compound	symmetry	functional	result
tetragonal Au4ScZn3	P4/mmm	r2SCAN	nearest-neighbour bond length d(Au–Zn) 2.74 Å; nearest-neighbour bond length d(Sc–Au) 2.83 Å
tetragonal BaGaGeMg2	I4mm	r2SCAN	nearest-neighbour bond length d(Ga–Ge) 2.59 Å; nearest-neighbour bond length d(Mg–Ge) 2.83 Å; nearest-neighbour bond length d(Ba–Ge) 3.52 Å
triclinic Br8Li2PbTh	P-1	r²SCAN+rVV10	nearest-neighbour bond length d(Li–Br) 2.49 Å; nearest-neighbour bond length d(Th–Br) 2.81 Å; nearest-neighbour bond length d(Pb–Br) 2.97 Å
CaZrIr4	F-43m	r2SCAN	dNN(Ir–Ir) 2.63 Å; nearest-neighbour bond length d(Ca–Ir) 3.08 Å; nearest-neighbour bond length d(Zr–Ir) 3.09 Å